First-principles data

Crystal; Symmetry; Functional; Total magnetic moment per atom [μB per atom]
CsCl-type PdBe; -; PBE; 0.00
La2GeCl2; R-3m, rhombohedral; r2SCAN+D4; 0.00
Sc2RhPd; Fm-3m, cubic; PBEsol; 0.00
lanthanum ditelluride; P4/nmm, tetragonal; r2SCAN; 0.00